Simulation summary

compound  space group  method  electron band mass [mₑ]
InSe<sub>3</sub>  P1  optB88-vdW  0.29